Task: estimate the DFT-PBEsol result for a neutral N vacancy (next to 2 Hf, 2 Ti and 2 Zr) in ordered Hf0.375Zr0.375Ti0.25N [Cm] (48-atom cell, from the pure elements).
Answer: formation enthalpy 3.26 eV

Task: estimate the PET-MAD-S 1.6 (machine-learned potential) result for a neutral S-on-Se antisite (site 1 of 5) in Ta2Mo2S3Se5 [P3m1] (48-atom cell, from the pure elements) (remark: doubtful: it includes the strain energy of another functional's geometry).
Answer: formation enthalpy -0.38 eV

Task: estimate the DFT-HSE06 result for a neutral Ga-on-Si antisite in Sc3NiGa3Si2 [P31m] (27-atom cell, from the pure elements) (remark: doubtful: it includes the strain energy of another functional's geometry).
Answer: formation enthalpy 0.00 eV

Task: estimate the r²SCAN+SOC result for a neutral In vacancy (site 7 of 7) in ordered In0.875Ga0.125As0.625Sb0.375 [Pm] (32-atom cell, from the pure elements) (remark: doubtful: it includes the strain energy of another functional's geometry).
Answer: formation enthalpy 2.94 eV

Task: estimate the DFT (LDA) result for a neutral P vacancy (site 5 of 7) in InGaAl5P7 [R3m] (42-atom cell, from the pure elements) (remark: doubtful: it includes the strain energy of another functional's geometry).
Answer: formation enthalpy 4.20 eV

Q: What does DFT-PBEsol give for a neutral Au vacancy (site 3 of 5) in TaAu5 [Amm2] (36-atom cell, Ta-rich)?
A: The formation enthalpy is 0.55 eV.

Task: estimate the MACE-MPA-0 (machine-learned potential) result for a neutral Zn vacancy in Zn3Al2Te6 [R3] (33-atom cell, from the pure elements).
Answer: formation enthalpy 1.55 eV

Task: estimate the r²SCAN+rVV10 result for a neutral B vacancy in TaMnB4 [P6/mmm] (48-atom cell, from the pure elements) (remark: doubtful).
Answer: formation enthalpy 0.56 eV